DFT results

[MS2] ZnPb3SeTe3 (P3m1): hole effective mass (harmonic mean over directions) = 0.474 m_0
[PET-MAD-S 1.6 (machine-learned potential)] BaPb4S5 (Immm): volume per atom = 28.1 Å³/atom
[r²SCAN] TaAu3 (I4/mmm): electronic density of states near the Fermi level (within about 0.2 eV) = 0.360 states/eV per atom, ⟨v_F⟩ = 5.709 10⁵ m/s, G_VRH = 51.98 GPa, E_VRH = 143.5 GPa, elastic modulus C11 = 254.6 GPa, elastic modulus C12 = 151.6 GPa
[r²SCAN+D4] ULi2O4 (Cmmm) (remark: doubtful: it includes the strain energy of another functional's geometry): formation energy per atom = -2.81 eV per atom [experimental value: ULi2O4 (α, Pnma): formation enthalpy -463.31 kcal/mol (298 K, solution-reaction calorimetry)]
[HSE] RhK2CsO2 (I4/mmm), +2% (001) biaxial strain: maximum site-projected spin moment = 1.466 μ_B, energy relative to the unstrained structure = 2.180 meV per atom, mean in-plane stress (negative in compression) = 0.829 GPa
[HSE] AuPd2Pt (P4/mmm): theoretical band gap = 0.00 eV
[r²SCAN] AgCu3Ni6Ca2 (Imm2), uniaxial strain ∥ [001]: -1.5%: a-axis length = 4.983 Å, unit-cell parameter b = 8.118 Å, c = 8.460 Å, density ρ = 7.093 g/cm³, mean NN distance = 2.493 Å, minimum first-shell coordination distance d_min of Ca = 2.793 Å
[PET-MAD-S 1.6+D3(BJ) (machine-learned potential)] Pt2SnSe6 (C2/m), uniaxial strain ∥ [010]: -1%: volume per atom = 23.3 Å³/atom
[LAK] Al4PtRu2 (R-3m): volume per atom = 15.1 Å³/atom
[PET-MAD-S 1.6 (machine-learned potential)] Al4Sc2InN7 (R3m) (remark: without LO-TO splitting): highest optical phonon frequency at Γ = 817 cm-1
[PBEsol+DMFT] Zn2CoMn (I4/mmm), under 3 GPa: long-time d-shell moment in the paramagnet (maximum over sites) = 3.211 μ_B, instantaneous d-shell moment (maximum over sites) = 3.394 μ_B
[mBEEF] PbGe9 (I-4m2) (remark: doubtful: it includes the strain energy of another functional's geometry): formation energy per atom = 0.09 eV per atom
[GGA-PBEsol] TlAg2Se2 (I4/mmm): formation energy per atom = -0.11 eV per atom
[MACE-MPA-0 (machine-learned potential)] SnPtCa2 (Cmc2_1): formation energy per atom = -0.82 eV per atom
[PBE0] Ga2AsSb (Aem2): theoretical band gap = 1.55 eV [experimental value: GaAs0.5Sb0.5 (alloy, F-43m): band gap 0.81 eV]
[r²SCAN] WZnPb2O6 (Fm-3m), at the lattice parameters of Ba2ZnWO6 (remark: doubtful): hole effective mass (harmonic mean over directions) = 1.776 m_0
[SCAN] AlInLi2SSe3 (P1): theoretical band gap = 2.82 eV
[sX-LDA] Cu6Si2O7 (C2/m): theoretical smallest direct gap = 1.884 eV
[r²SCAN] CdAlMg6Ca8 (Cmmm): formation energy per atom = -0.13 eV per atom
[LDA] MgCrFe2B4 (Pmmm): electronic density of states near the Fermi level (within about 0.2 eV) = 0.437 states/eV per atom, spin polarisation in the vicinity of the Fermi level = 6.41 %, maximum site-projected spin moment = 0.961 μ_B
[PBEsol+DMFT] FeCoPtMn5 (Pmm2): long-time d-shell moment in the paramagnet (maximum over sites) = 2.254 μ_B, instantaneous d-shell moment (maximum over sites) = 2.869 μ_B
[r²SCAN] Cr3Ta3C2N4 (P3m1): theoretical band gap = 0.00 eV
[r²SCAN] Zr4C2SO (R-3m): formation energy per atom = -1.76 eV per atom
[PBEsol+DMFT] Fe2Pt3Pd7 (C2/m): long-time d-shell moment in the paramagnet (maximum over sites) = 2.978 μ_B, instantaneous d-shell moment (maximum over sites) = 3.099 μ_B